DFT-PBEsol gives GdRu4Ga8 [I4/mmm, tetragonal] a lattice constant a of 8.544 Å, a lattice constant c of 5.530 Å, a density of 9.209 g/cm³, a mean distance to the nearest neighbour of 2.616 Å, a shortest distance from Ru to its first shell of neighbours of 2.553 Å and a longest distance from Ru to its first shell of neighbours of 2.765 Å.

DFT-r2SCAN predicts that HfZrO4 [Pc, monoclinic] (at 8 GPa) has a lattice constant a of 5.022 Å, a lattice constant b of 5.193 Å, a lattice constant c of 5.138 Å, a density of 8.357 g/cm³, a mean distance to the nearest neighbour of 2.053 Å and a shortest distance from O to its first shell of neighbours of 2.016 Å.